Calculated properties

cubic ordered Ga0.875Al0.125As in F-43m, K interstitial, ordered alloy, elemental reference states for all atomic chemical potentials
functional: HSE06
remark: a lower state may be missing; not checked against measurements
formation energy for E_F in the middle of the band gap: 2.63 eV
favoured charge state with the Fermi energy at the middle of the band gap: 1 e
formation energy in the +1 charge state with the Fermi level at the valence band maximum: 1.89 eV

monoclinic BiSbTe3 in P2/m, Rh substitutional on Sb, ordered alloy, elemental reference states for all atomic chemical potentials
functional: rev-vdW-DF2 with HSE06 band edges
remark: an unsure finite-size correction; not checked against measurements
formation energy for E_F in the middle of the band gap: 0.13 eV
favoured charge state with the Fermi energy at the middle of the band gap: 0.00 e

zinc-blende CdTe in F-43m, F on Te's site, with the pure elements as reservoirs
functional: r2SCAN+rVV10 with HSE06 band edges
remark: not checked against measurements
formation energy for E_F in the middle of the band gap: -1.41 eV
favoured charge state with the Fermi energy at the middle of the band gap: 1 e

Dy2O3 in Ia-3, Ta on Dy's site, on the 24d site with 6 O neighbours at a mean 2.28 Å, with the pure elements as reservoirs
functional: r2SCAN with HSE06 band edges
remark: the guest's 4f shell is frozen; not checked against measurements
formation energy for E_F in the middle of the band gap: 0.80 eV

cubic ordered In0.25Al0.75P in P-43m, Pt substitutional on In, ordered alloy, elemental reference states for all atomic chemical potentials
functional: HSE06
remark: a hybrid suits this metal reservoir poorly; not checked against measurements
formation energy for E_F in the middle of the band gap: 1.62 eV
favoured charge state with the Fermi energy at the middle of the band gap: 0.00 e
formation energy in the +2 charge state with the Fermi level at the valence band maximum: 1.06 eV
formation energy in the +1 charge state with the Fermi level at the valence band maximum: 1.07 eV
formation energy in the 0 charge state with the Fermi level at the valence band maximum: 1.62 eV
formation energy in the -1 charge state with the Fermi level at the valence band maximum: 2.97 eV

Mg3CdTe4 in P-43m, Ni on Cd's site, an ordered alloy, with the pure elements as reservoirs
functional: rev-vdW-DF2 with HSE06 band edges
remark: not checked against measurements
formation energy for E_F in the middle of the band gap: 1.79 eV
favoured charge state with the Fermi energy at the middle of the band gap: 0.00 e

luzonite Ga3AlAs4 in P-43m, In on Ga's site, an ordered alloy, with the pure elements as reservoirs
functional: r2SCAN with HSE06 band edges
remark: not checked against measurements
formation energy for E_F in the middle of the band gap: 0.28 eV
favoured charge state with the Fermi energy at the middle of the band gap: 0.00 e

rhombohedral ordered PbZr0.5Ti0.5O3 in R3m, Er substitutional on Pb, 3a site, 9-fold coordinated by O, average neighbour distance 2.77 Å, with elemental reservoirs
functional: rev-vdW-DF2 with HSE06 band edges
remark: the guest's 4f shell is frozen; not checked against measurements
formation energy for E_F in the middle of the band gap: -5.04 eV
favoured charge state with the Fermi energy at the middle of the band gap: 1 e

tetragonal ordered Ga0.5Al0.5Sb in P-4m2, Y substitutional on Ga, ordered alloy, elemental reference states for all atomic chemical potentials
functional: rev-vdW-DF2 with HSE06 band edges
remark: not checked against measurements
formation energy for E_F in the middle of the band gap: 0.07 eV
favoured charge state with the Fermi energy at the middle of the band gap: 0.00 e

ceria (CeO2) in Fm-3m, Pt interstitial, each chemical potential set to the energy per atom of the pure element
functional: rev-vdW-DF2 with HSE06 band edges
remark: a lower state may be missing; not checked against measurements
formation energy for E_F in the middle of the band gap: 3.53 eV
favoured charge state with the Fermi energy at the middle of the band gap: 2 e

zinc-blende InSb in F-43m, interstitial Co, with the pure elements as reservoirs
functional: r2SCAN+rVV10 with HSE06 band edges
remark: an unsure finite-size correction; a lower state may be missing; not checked against measurements
formation energy for E_F in the middle of the band gap: 1.67 eV
favoured charge state with the Fermi energy at the middle of the band gap: 1 e

cubic ordered AlSb0.75As0.25 in P-43m, Br substitutional on As, ordered alloy, elemental reference states for all atomic chemical potentials
functional: r2SCAN+rVV10 with HSE06 band edges
remark: not checked against measurements
formation energy for E_F in the middle of the band gap: 1.46 eV
favoured charge state with the Fermi energy at the middle of the band gap: 2 e

quartz-type GeO2, Pd substitutional on Ge, each chemical potential set to the energy per atom of the pure element
functional: HSE06
remark: a hybrid suits this metal reservoir poorly; not checked against measurements
formation energy for E_F in the middle of the band gap: 7.65 eV
favoured charge state with the Fermi energy at the middle of the band gap: 0.00 e
formation energy in the 0 charge state with the Fermi level at the valence band maximum: 7.65 eV
formation energy in the -1 charge state with the Fermi level at the valence band maximum: 10.58 eV
formation energy in the -2 charge state with the Fermi level at the valence band maximum: 15.22 eV

tetragonal ordered Mg0.5Zn0.5Se in P-4m2, Mo substitutional on Mg, ordered alloy, elemental reference states for all atomic chemical potentials
functional: r2SCAN+rVV10 with HSE06 band edges
remark: not checked against measurements
formation energy for E_F in the middle of the band gap: 4.19 eV
favoured charge state with the Fermi energy at the middle of the band gap: 1 e

triclinic ordered GeSe0.25S0.75 in P-1, Cd substitutional on Ge, ordered alloy, Wyckoff position 2i, CN = 3 (S), d_avg = 2.44 Å, Δμ = 0 relative to the pure elements
functional: r2SCAN+rVV10 with HSE06 band edges
remark: not checked against measurements
formation energy for E_F in the middle of the band gap: -0.45 eV
favoured charge state with the Fermi energy at the middle of the band gap: 0.00 e

α-TeO2 in P41212, interstitial Ag, with the pure elements as reservoirs
functional: r2SCAN with HSE06 band edges
remark: a lower state may be missing; not checked against measurements
formation energy for E_F in the middle of the band gap: 2.01 eV
favoured charge state with the Fermi energy at the middle of the band gap: 1 e